First-principles data

Formula, System, Theory, Remark, Initial-state Mo 3d binding-energy shift from the perfect crystal (mean over 2 atoms 4.1 Å from the defect's centre) [eV], Initial-state S 2p binding-energy shift from the perfect crystal (one atom 4.1 Å from the defect's centre) [eV]
2H-molybdenum disulfide, "Ti substituting for Mo paired with Cl substituting for S, polytype 2H, measured unit-cell dimensions, charge q = -1", r2SCAN, "such values missed their lab check, which had only other elements", -0.58, -0.30